Task: estimate the r2SCAN+rVV10 result for chalcopyrite MgSiAs2 (I-42d).
Answer: bulk modulus K 67 GPa

Q: What does HSE06 give for Ga2AlAsTe3 (Cc, #9)?
A: The volume per atom is 29.1 A^3/atom.

Task: estimate the r2SCAN result for Au3SnP7 (P21/m, #11).
Answer: shear modulus 51 GPa and elastic modulus 129 GPa

Q: What does r2SCAN give for the (01-2) surface of Pd13B2 (P-1)?
A: The surface formation energy is 1.74 J m-2.